Simulation summary

compound & space group & case & method & result \\
\hline
trigonal HfTi2SiC4 & P3m1, no. 156 & - & HSE06 & theoretical minimum direct band gap 1.544 eV \\
MgBe2Se3 & Cc & - & HSEsol & theoretical minimum direct band gap 3.729 eV \\
monoclinic ordered In0.5Ga0.5S0.75Se0.25 & Cm, no. 8 & 2D slab, 2 layers & rev-vdW-DF2 & theoretical minimum direct band gap 1.347 eV \\
pyrite-type SiN2 & - & - & HSE06 & theoretical minimum direct band gap 7.462 eV; median energy of optical transitions 12.64 eV \\